DFT results

cubic Fe₂CoGa [Fm3̄m, cubic]
functional: LDA
net magnetization: 1.36 Bohr magnetons per atom
measured: saturation moment per atom 1.27 μB (L2_1)

CaSrNF [R3m], +1% biaxial strain in the (0001) plane, other dimensions held
functional: vdW-DF-cx
computed minimum direct band gap: 1.872 eV

RbLiTa2O6 [Fm-3m], at 2.5 GPa
functional: GGA-PBEsol
me*: 0.38 m0

cubic ordered RbTa₀.₅Nb₀.₅O₃ [Fm3̄m, cubic], on the lattice of K2TaNbO6
functional: GGA-PBEsol
remark: doubtful
hole effective mass (harmonic mean over directions): 1.373 m0

monoclinic AlNbN₂Br₂ [Pm, monoclinic], +1% biaxial strain in the (100) plane, other dimensions held
functional: PBE0@PBE
computed minimum direct band gap: 3.963 eV

rhombohedral Ba₂NCl [R3̄m, rhombohedral]
functional: GGA-PBE
enthalpy of formation: -1.32 eV atom⁻¹

monoclinic FeNi₃B₄ [Cm, monoclinic]
functional: GGA-PBE
remark: doubtful: it includes the strain energy of another functional's geometry
enthalpy of formation: -0.27 eV atom⁻¹

ordered WTe₁.₅S₀.₅, 2D sheet
functional: r²SCAN
remark: doubtful
conduction band minimum below the vacuum level: 3.84 eV